First-principles data

| crystal | symmetry | theory | result |
|---|---|---|---|
| V3Co3GaGe2 | P-62m | r2SCAN meta-GGA | ρ_calc 7.71 g/cm3; formation energy ΔE_cp relative to the most competing phases 138 meV atom⁻¹; cohesive energy of the solid 4.53 eV/atom; DOS(E_F) 0.67 per eV per atom |
| AlMoO₃ | P6₃/mmc, No. 194 | r²SCAN+U | mean atomic volume 10.6 A^3/atom |
| BiFe₃O₆ | Pc, No. 7 | r²SCAN+U+rVV10 | ΔE_f -1.60 eV/atom |
| Sr₃LaScN₄ | P2₁/c, No. 14 | r2SCAN meta-GGA | total magnetic moment per atom 0.00 Bohr magnetons per atom |
| Fe₅AgSe₂ | P4mm, No. 99 | r²SCAN+rVV10 | mean atomic volume 17.4 A^3/atom |
| FeRhO₃ | P6₃/mmc, No. 194 | r²SCAN+U | largest local moment 3.71 μB; net magnetization 0.00 T; ferromagnetic stabilization energy relative to the lowest competing magnetic order -264.3 meV per magnetic atom |
| Fe₃O₂F₅ | P2₁/c, No. 14 | r²SCAN+U | ρ_calc 4.21 g/cm3; formation energy ΔE_cp relative to the most competing phases 33 meV atom⁻¹ |
| Ba₃ScInN₄ | P4/nmm, No. 129 | r2SCAN meta-GGA | total magnetic moment per atom 0.00 Bohr magnetons per atom |
| Y₄B | Cmcm, No. 63 | r2SCAN meta-GGA | ρ_calc 4.44 g/cm3; formation energy ΔE_cp relative to the most competing phases 22 meV atom⁻¹; cohesive energy of the solid 4.70 eV/atom; DOS(E_F) 0.69 per eV per atom |
| La₂NiO₅ | Cccm, No. 66 | r²SCAN+U | mean atomic volume 12.7 A^3/atom |
| BaCoInO₄ | P1, No. 1 | r²SCAN+U | calculated band gap 1.35 eV |
| Co₂PdGa₂ | Immm, No. 71 | r2SCAN meta-GGA | largest local moment 1.67 μB; net magnetization 0.57 T; absolute spin polarisation at the Fermi level 24 % |